Computed values

Task: estimate the DD-r2SCAN result for the H-Cl pair (H_{i}–Cl_{C}) in 4H-carborundum (on the quasi-cubic site of C, net spin 0 μB at charge +2 and 1 μB at charge +1) (remark: such values missed their lab check).
Answer: Franck–Condon relaxation energy in charge state +2 after a vertical transition from charge state +1 0.76 eV, SHR in charge state +2, from the geometry of charge state +1 15, ħΩ (charge +2, +2/+1 configuration coordinate) 49 meV, Franck–Condon relaxation energy in charge state +1 after a vertical transition from charge state +2 0.48 eV, SHR in charge state +1, from the geometry of charge state +2 9.8 and ħΩ (charge +1, +2/+1 configuration coordinate) 44 meV

Q: What does HISS give for the H-Ca pair (H_{i}–Ca_{Ga}) in monoclinic gallium sesquioxide (on the Ga site with 6 O neighbours at a mean 2.00 Å, net spin 1 μB at charge +1 and 0 μB at charge 0) (remark: such values missed their lab check)?
A: The Franck–Condon relaxation energy in charge state +1 after a vertical transition from charge state 0 is 1.33 eV, the SHR in charge state +1, from the geometry of charge state 0 is 38, the ħΩ (charge +1, +1/0 configuration coordinate) is 30 meV, the Franck–Condon relaxation energy in charge state 0 after a vertical transition from charge state +1 is 1.52 eV, the SHR in charge state 0, from the geometry of charge state +1 is 38 and the ħΩ (charge 0, +1/0 configuration coordinate) is 36 meV.

Task: estimate the HISS result for the P-P pair (P_{Si}–P_{Si}) in α-quartz silicon(IV) oxide (net spin 1 μB at charge +1 and 0 μB at charge 0) (remark: one charge is never the lowest (negative U); such values missed their lab check).
Answer: Franck–Condon relaxation energy in charge state +1 after a vertical transition from charge state 0 2.19 eV and Franck–Condon relaxation energy in charge state 0 after a vertical transition from charge state +1 2.69 eV

Q: What does DD-r2SCAN give for an interstitial Fe atom (Fe_{i}) in α-aluminum(III) oxide (net spin 2 μB at charge +4 and 1 μB at charge +3) (remark: an unsure charge correction; such values missed their lab check)?
A: The Franck–Condon relaxation energy in charge state +4 after a vertical transition from charge state +3 is 1.06 eV, the SHR in charge state +4, from the geometry of charge state +3 is 13, the ħΩ (charge +4, +4/+3 configuration coordinate) is 74 meV, the Franck–Condon relaxation energy in charge state +3 after a vertical transition from charge state +4 is 1.09 eV, the SHR in charge state +3, from the geometry of charge state +4 is 13 and the ħΩ (charge +3, +4/+3 configuration coordinate) is 75 meV.

Q: What does HISS give for Mg on Si's site next to Ti on Si's site in β-Si3N4 (P63/m) (net spin 1 μB at charge -1 and 0 μB at charge -2) (remark: such values missed their lab check)?
A: The Franck–Condon relaxation energy in charge state -1 after a vertical transition from charge state -2 is 0.95 eV, the SHR in charge state -1, from the geometry of charge state -2 is 12, the ħΩ (charge -1, -1/-2 configuration coordinate) is 70 meV, the Franck–Condon relaxation energy in charge state -2 after a vertical transition from charge state -1 is 1.05 eV, the SHR in charge state -2, from the geometry of charge state -1 is 12 and the ħΩ (charge -2, -1/-2 configuration coordinate) is 80 meV.

Task: estimate the HSE result for an Y substitutional on Zr (Y_{Zr}) in m-zirconium(IV) oxide (net spin 1 μB at charge 0 and 0 μB at charge -1) (remark: the same atoms are lower as another defect; from an extrapolated curve; such values missed their lab check).
Answer: Franck–Condon relaxation energy in charge state 0 after a vertical transition from charge state -1 1.02 eV and SHR in charge state 0, from the geometry of charge state -1 27

Task: estimate the r²SCAN result for the vacancy-Zn pair (V_{Ga}–Zn_{Ga}) in wurtzite gallium mononitride (P6_3mc) (net spin 0 μB at charge 0 and 1 μB at charge -1, in a metastable form at charge -1) (remark: the same atoms are lower as another defect; a lower electronic state was found; such values missed their lab check).
Answer: Franck–Condon relaxation energy in charge state 0 after a vertical transition from charge state -1 0.79 eV, SHR in charge state 0, from the geometry of charge state -1 18, ħΩ (charge 0, 0/-1 configuration coordinate) 39 meV, Franck–Condon relaxation energy in charge state -1 after a vertical transition from charge state 0 0.88 eV, SHR in charge state -1, from the geometry of charge state 0 22 and ħΩ (charge -1, 0/-1 configuration coordinate) 36 meV

Task: estimate the r²SCAN result for a Zr substitutional on Ga (Zr_{Ga}) in 3C-gallium monophosphide (net spin 0 μB at charge +1 and 1 μB at charge 0) (remark: such values missed their lab check).
Answer: Franck–Condon relaxation energy in charge state +1 after a vertical transition from charge state 0 0.09 eV, SHR in charge state +1, from the geometry of charge state 0 3.6, ħΩ (charge +1, +1/0 configuration coordinate) 22 meV, Franck–Condon relaxation energy in charge state 0 after a vertical transition from charge state +1 0.09 eV, SHR in charge state 0, from the geometry of charge state +1 3.5 and ħΩ (charge 0, +1/0 configuration coordinate) 22 meV

Q: What does HSE give for an Ir substitutional on Al (Ir_{Al}) in 2H-aluminium nitride (net spin 2 μB at charge -2 and 1 μB at charge -3, in a metastable form at charge -3) (remark: such values missed their lab check)?
A: The Franck–Condon relaxation energy in charge state -2 after a vertical transition from charge state -3 is 0.84 eV, the SHR in charge state -2, from the geometry of charge state -3 is 32, the ħΩ (charge -2, -2/-3 configuration coordinate) is 22 meV, the Franck–Condon relaxation energy in charge state -3 after a vertical transition from charge state -2 is 0.74 eV, the SHR in charge state -3, from the geometry of charge state -2 is 26 and the ħΩ (charge -3, -2/-3 configuration coordinate) is 22 meV.

Task: estimate the HSE result for the F-Si pair (F_{i}–Si_{Ga}) in monoclinic indium gallium zinc oxide (P2/m) (with its cations ordered, net spin 2 μB at charge +2 and 1 μB at charge +1) (remark: the same atoms are lower as another defect; the pair isn't bound at some charges; from an extrapolated curve; such values missed their lab check).
Answer: Franck–Condon relaxation energy in charge state +2 after a vertical transition from charge state +1 1.01 eV and SHR in charge state +2, from the geometry of charge state +1 33

Q: What does HSE give for a Cr substitutional on Zn (Cr_{Zn}) in zincblende zinc monosulfide (net spin 3 μB at charge +1 and 4 μB at charge 0) (remark: such values missed their lab check)?
A: The Franck–Condon relaxation energy in charge state +1 after a vertical transition from charge state 0 is 0.46 eV, the SHR in charge state +1, from the geometry of charge state 0 is 19, the ħΩ (charge +1, +1/0 configuration coordinate) is 22 meV, the Franck–Condon relaxation energy in charge state 0 after a vertical transition from charge state +1 is 0.47 eV, the SHR in charge state 0, from the geometry of charge state +1 is 19 and the ħΩ (charge 0, +1/0 configuration coordinate) is 22 meV.

Task: estimate the HSE result for Ca on La's site in rhombohedral LaAlO3 (R-3c) (net spin 2 μB at charge +1 and 1 μB at charge 0) (remark: such values missed their lab check).
Answer: Franck–Condon relaxation energy in charge state 0 after a vertical transition from charge state +1 1.03 eV

Q: What does r²SCAN give for a C substitutional on O (C_{O}) in tetragonal rutile tin(IV) oxide (net spin 1 μB at charge +3 and 0 μB at charge +2) (remark: it has rearranged away from the named sites; the same atoms are lower as another defect; from an extrapolated curve; such values missed their lab check)?
A: The Franck–Condon relaxation energy in charge state +2 after a vertical transition from charge state +3 is 1.51 eV.

Q: What does HSE give for the N-Al pair (N_{Si}–Al_{Si}) in c-elemental silicon (net spin 0 μB at charge 0 and 1 μB at charge -1) (remark: such values missed their lab check)?
A: The Franck–Condon relaxation energy in charge state 0 after a vertical transition from charge state -1 is 0.75 eV, the SHR in charge state 0, from the geometry of charge state -1 is 17, the ħΩ (charge 0, 0/-1 configuration coordinate) is 43 meV, the Franck–Condon relaxation energy in charge state -1 after a vertical transition from charge state 0 is 0.14 eV, the SHR in charge state -1, from the geometry of charge state 0 is 7.6 and the ħΩ (charge -1, 0/-1 configuration coordinate) is 19 meV.

Q: What does DD-r2SCAN give for a Zr substitutional on Sc (Zr_{Sc}) in cubic scandium sesquioxide (Ia-3) (on the Sc site with 6 O neighbours at a mean 2.12 Å, net spin 0 μB at charge +1 and 1 μB at charge 0) (remark: one charge is never the lowest (negative U); such values missed their lab check)?
A: The Franck–Condon relaxation energy in charge state +1 after a vertical transition from charge state 0 is 1.42 eV, the SHR in charge state +1, from the geometry of charge state 0 is 31, the ħΩ (charge +1, +1/0 configuration coordinate) is 41 meV, the ħΩ (charge 0, +1/0 configuration coordinate) is 39 meV and the emission FWHM at 0 K for hole capture in charge state 0 is 0.63 eV.

Task: estimate the HSE result for the vacancy-Ba pair (V_{O}–Ba_{Hf}) in m-hafnium(IV) oxide (on the O site with 3 Hf neighbours at a mean 2.08 Å, net spin 0 μB at charge +2 and 1 μB at charge +1) (remark: one charge is never the lowest (negative U); from an extrapolated curve; such values missed their lab check).
Answer: Franck–Condon relaxation energy in charge state +2 after a vertical transition from charge state +1 2.76 eV and Franck–Condon relaxation energy in charge state +1 after a vertical transition from charge state +2 4.53 eV

Task: estimate the HSE result for Tc at a substitutional site (Tc_{C}) in diamond (carbon) (net spin 2 μB at charge +1 and 1 μB at charge 0) (remark: such values missed their lab check).
Answer: Franck–Condon relaxation energy in charge state +1 after a vertical transition from charge state 0 0.04 eV, SHR in charge state +1, from the geometry of charge state 0 0.40, ħΩ (charge +1, +1/0 configuration coordinate) 95 meV, Franck–Condon relaxation energy in charge state 0 after a vertical transition from charge state +1 0.04 eV, SHR in charge state 0, from the geometry of charge state +1 0.40 and ħΩ (charge 0, +1/0 configuration coordinate) 96 meV

Task: estimate the DD-r2SCAN result for the vacancy-O pair (V_{As}–O_{As}) in cubic gallium monoarsenide (net spin 0 μB at charge 0 and 1 μB at charge -1) (remark: one charge is never the lowest (negative U); the same atoms are lower as another defect; such values missed their lab check).
Answer: Franck–Condon relaxation energy in charge state 0 after a vertical transition from charge state -1 0.36 eV, SHR in charge state 0, from the geometry of charge state -1 28, ħΩ (charge 0, 0/-1 configuration coordinate) 13 meV, Franck–Condon relaxation energy in charge state -1 after a vertical transition from charge state 0 0.35 eV, SHR in charge state -1, from the geometry of charge state 0 25 and ħΩ (charge -1, 0/-1 configuration coordinate) 13 meV

Q: What does HISS give for Au on Hf's site in HfZrO4 (Pc) (net spin 1 μB at charge 0 and 0 μB at charge -1) (remark: such values missed their lab check)?
A: The Franck–Condon relaxation energy in charge state 0 after a vertical transition from charge state -1 is 1.23 eV, the SHR in charge state 0, from the geometry of charge state -1 is 32, the ħΩ (charge 0, 0/-1 configuration coordinate) is 33 meV, the Franck–Condon relaxation energy in charge state -1 after a vertical transition from charge state 0 is 1.26 eV, the SHR in charge state -1, from the geometry of charge state 0 is 40 and the ħΩ (charge -1, 0/-1 configuration coordinate) is 27 meV.

Q: What does HSE give for the P-As pair (P_{Ge}–As_{Ge}) in α-germanium (net spin 0 μB at charge +2 and 1 μB at charge +1) (remark: the pair isn't bound at some charges; such values missed their lab check)?
A: The Franck–Condon relaxation energy in charge state +2 after a vertical transition from charge state +1 is 0.32 eV, the SHR in charge state +2, from the geometry of charge state +1 is 17, the ħΩ (charge +2, +2/+1 configuration coordinate) is 19 meV and the ħΩ (charge +1, +2/+1 configuration coordinate) is 14 meV.

Task: estimate the HISS result for a Bi substitutional on Ti (Bi_{Ti}) in anatase titanium(IV) oxide (I4_1/amd) (net spin 1 μB at charge 0 and 0 μB at charge -1) (remark: one charge is never the lowest (negative U); such values missed their lab check).
Answer: Franck–Condon relaxation energy in charge state 0 after a vertical transition from charge state -1 1.02 eV, SHR in charge state 0, from the geometry of charge state -1 17, ħΩ (charge 0, 0/-1 configuration coordinate) 54 meV, Franck–Condon relaxation energy in charge state -1 after a vertical transition from charge state 0 1.05 eV, SHR in charge state -1, from the geometry of charge state 0 18 and ħΩ (charge -1, 0/-1 configuration coordinate) 53 meV

Q: What does DD-r2SCAN give for N on B's site in BN (F-43m) (net spin 0 μB at charge 0 and 1 μB at charge -1) (remark: a lower electronic state was found; from an extrapolated curve; such values missed their lab check)?
A: The Franck–Condon relaxation energy in charge state -1 after a vertical transition from charge state 0 is 2.60 eV and the SHR in charge state -1, from the geometry of charge state 0 is 32.

Task: estimate the HSE result for Ti on La's site in hexagonal La2O3 (P-3m1) (net spin 0 μB at charge +1 and 1 μB at charge 0) (remark: from an extrapolated curve; such values missed their lab check).
Answer: Franck–Condon relaxation energy in charge state 0 after a vertical transition from charge state +1 1.43 eV and SHR in charge state 0, from the geometry of charge state +1 37

Q: What does HISS give for the vacancy-P pair (V_{Ge}–P_{Si}) in zincblende SiGe (F-43m) (an ordered alloy, net spin 0 μB at charge -1 and 1 μB at charge -2) (remark: the same atoms are lower as another defect; a lower electronic state was found; such values missed their lab check)?
A: The Franck–Condon relaxation energy in charge state -1 after a vertical transition from charge state -2 is 0.26 eV, the SHR in charge state -1, from the geometry of charge state -2 is 18, the ħΩ (charge -1, -1/-2 configuration coordinate) is 14 meV, the Franck–Condon relaxation energy in charge state -2 after a vertical transition from charge state -1 is 0.15 eV, the SHR in charge state -2, from the geometry of charge state -1 is 16 and the ħΩ (charge -2, -1/-2 configuration coordinate) is 10 meV.